DFT results

Q: What does r²SCAN give for Rb₂Te₃O₇ (P1̄)?
A: The E_compound − E_competing phases is 36 meV/atom.

Task: estimate the r²SCAN result for CuMg2InS4 (I-42m).
Answer: magnetic moment 0.00 μ_B/atom

Task: estimate the r²SCAN result for Ba₇Ir₆O₁₉ (C2/m).
Answer: site magnetic moment (max.) 0.28 μ_B, net magnetization 0.00 T and energy of the lowest non-ferromagnetic order relative to the ferromagnetic state -7 meV per magnetic atom

Q: What does PBEsol give for antiperovskite Sc₃InN?
A: The ρel-ph (T = 300 K, lowest-resistivity direction) is 19.49 uOhm cm, the resistivity anisotropy ρ_max/ρ_min is 1.00, the Ziman resistivity ρe-ph at T = 77 K is 1.46 uOhm cm, the temperature coefficient of resistivity (TCR) due to electron-phonon scattering at room temperature is 0.426 % per K, the Drude transport lifetime τtr at room temperature is 28.5 fs and the DFT-PBEsol intraband plasma frequency is 2.97 eV.